Simulation summary

crystal, case, functional, substitutional energy [eV]
double perovskite MgLa2GeO6, "calcium on the lanthanum site, 1 out of 8", r²SCAN, 4.00